First-principles data

A 2D sheet of TiSnPtS₆ (space group Cm, #8) (1L) was studied in HSEsol, where its calculated direct band gap equals 1.715 eV. A N dopant on an O site (site 1 of 2) in Ba₂SrO₃ (space group Fddd, #70) (substituted fraction x = 1/12) was studied in r²SCAN, where its a-axis lattice constant equals 7.732 Å, its unit cell dimension b equals 10.74 Å, its c lattice constant equals 23.16 Å, its doped-site bond distance d_avg, averaged over the 6 nearest neighbours equals 2.759 Å and its relative change in volume per atom equals 0.787 %. The (010) surface of Au3In2Sn (space group P21/m) (7.7 Å film) was studied in r²SCAN, where its calculated E_gap equals 0.00 eV. Within OFR2, Cd₄Pt₄SiGe₃ (space group Pm, #6) is found to have a DOS within ~0.4 eV of E_F of 0.327 states/eV per atom.